DFT results

Formula	System	Functional	Remark	Result
freestanding ZrO2 membrane with (001) faces and 4 cation layers, derived from the monoclinic P21/c polymorph	H2O uptake: 2 per 27 Å² per face	HSE06 on r2SCAN+rVV10 geometries	not checked against measurements	energy with respect to the bulk monoclinic (P21/c) phase and isolated H2O at 0 K 8.6 meV per cation
a free-standing (112) film of 8 cation layers cut from tetragonal (P42/nmc) HfO2	indexed on a 3.6 × 3.6 × 5.2 Å cell, with 3 H2O taken up on each face per 36 Å² cell	r2SCAN on r2SCAN+rVV10 geometries	not checked against measurements; it may have no barrier to the lower form; only metastable	energy with respect to the bulk monoclinic (P21/c) phase and isolated H2O at 0 K 80.3 meV per cation
free-standing (100) slab of polar orthorhombic (Pca21) Hf0.5Zr0.5O2 with 6 cation layers	[001] polar axis, Hf and Zr on alternating atomic planes, H2O adsorbed on both surfaces at 3 per 26 Å² each	r2SCAN+rVV10	not checked against measurements	energy with respect to the bulk monoclinic (P21/c) phase and isolated H2O at 0 K -102.8 meV per cation; bulk energy difference ΔE, parent phase minus monoclinic (P21/c) phase 38.7 meV per cation